isolated neutral Na–Co atom pair, lowest electronic state obtained, classical binary collision, repulsive part of the potential only, energy in the centre-of-mass frame / scalar-relativistic CCSD(T) (remark: not checked against measurements; less sure, as one determinant describes the pair poorly) / momentum-transfer cross section at 3000 eV 0.331 Å²
isolated neutral Cr–Mn atom pair, lowest electronic state obtained, classical binary collision, repulsive part of the potential only, energy in the centre-of-mass frame / scalar-relativistic r²SCAN (remark: not checked against measurements) / momentum-transfer cross section at 100 eV 2.77 Å² / momentum-transfer cross section at 300 eV 1.76 Å² / momentum-transfer cross section at 1000 eV 0.989 Å² / momentum-transfer cross section at 3000 eV 0.510 Å²
isolated neutral Cl–Cu atom pair, lowest electronic state obtained, classical binary collision, repulsive part of the potential only, energy in the centre-of-mass frame / scalar-relativistic r²SCAN (remark: not checked against measurements) / momentum-transfer cross section at 100 eV 2.97 Å² / momentum-transfer cross section at 300 eV 1.80 Å² / momentum-transfer cross section at 1000 eV 0.963 Å² / momentum-transfer cross section at 3000 eV 0.459 Å²
isolated neutral Si–Se atom pair, lowest electronic state obtained, classical binary collision, repulsive part of the potential only, energy in the centre-of-mass frame / scalar-relativistic CCSD(T) (remark: not checked against measurements) / momentum-transfer cross section at 100 eV 3.44 Å² / momentum-transfer cross section at 300 eV 1.96 Å² / momentum-transfer cross section at 1000 eV 0.991 Å² / momentum-transfer cross section at 3000 eV 0.458 Å²
an isolated pair of neutral Cd and Sb atoms, lowest electronic state found, classical scattering by the repulsive part of the potential, by centre-of-mass energy / scalar-relativistic LDA (remark: not checked against measurements) / momentum-transfer cross section at 100 eV 5.39 Å² / momentum-transfer cross section at 300 eV 3.55 Å² / momentum-transfer cross section at 1000 eV 2.01 Å² / momentum-transfer cross section at 3000 eV 1.09 Å²
an isolated pair of neutral Br and Ir atoms, lowest electronic state found, classical scattering by the repulsive part of the potential, by centre-of-mass energy / scalar-relativistic MP2 (remark: not checked against measurements) / momentum-transfer cross section at 100 eV 4.80 Å² / momentum-transfer cross section at 300 eV 3.19 Å² / momentum-transfer cross section at 1000 eV 1.82 Å² / momentum-transfer cross section at 3000 eV 1.01 Å²
an isolated pair of neutral Cu and W atoms, lowest electronic state found, classical scattering by the repulsive part of the potential, by centre-of-mass energy / scalar-relativistic CCSD(T) (remark: not checked against measurements; less sure, as one determinant describes the pair poorly) / momentum-transfer cross section at 100 eV 4.15 Å² / momentum-transfer cross section at 300 eV 2.71 Å²
an isolated pair of neutral Sb and Au atoms, lowest electronic state found, classical scattering by the repulsive part of the potential, by centre-of-mass energy / scalar-relativistic Hartree-Fock (remark: not checked against measurements) / momentum-transfer cross section at 100 eV 5.85 Å² / momentum-transfer cross section at 300 eV 3.88 Å² / momentum-transfer cross section at 1000 eV 2.24 Å² / momentum-transfer cross section at 3000 eV 1.26 Å²
isolated neutral S–Sc atom pair, lowest electronic state obtained, classical binary collision, repulsive part of the potential only, energy in the centre-of-mass frame / scalar-relativistic MP2 (remark: not checked against measurements; less sure, as one determinant describes the pair poorly) / momentum-transfer cross section at 100 eV 3.28 Å² / momentum-transfer cross section at 300 eV 1.94 Å² / momentum-transfer cross section at 1000 eV 0.877 Å² / momentum-transfer cross section at 3000 eV 0.384 Å²
isolated neutral O–Xe atom pair, lowest electronic state obtained, classical binary collision, repulsive part of the potential only, energy in the centre-of-mass frame / scalar-relativistic CCSD(T) (remark: not checked against measurements) / momentum-transfer cross section at 100 eV 3.20 Å² / momentum-transfer cross section at 300 eV 1.94 Å² / momentum-transfer cross section at 1000 eV 0.933 Å² / momentum-transfer cross section at 3000 eV 0.425 Å²
isolated neutral Mn–Rb atom pair, lowest electronic state obtained, classical binary collision, repulsive part of the potential only, energy in the centre-of-mass frame / scalar-relativistic CCSD(T) (remark: not checked against measurements; less sure, as one determinant describes the pair poorly) / momentum-transfer cross section at 100 eV 3.94 Å² / momentum-transfer cross section at 300 eV 2.41 Å² / momentum-transfer cross section at 1000 eV 1.30 Å² / momentum-transfer cross section at 3000 eV 0.651 Å²
an isolated pair of neutral Si and Pt atoms, lowest electronic state found, classical scattering by the repulsive part of the potential, by centre-of-mass energy / scalar-relativistic LDA (remark: not checked against measurements) / momentum-transfer cross section at 100 eV 3.86 Å² / momentum-transfer cross section at 300 eV 2.46 Å² / momentum-transfer cross section at 1000 eV 1.30 Å² / momentum-transfer cross section at 3000 eV 0.662 Å²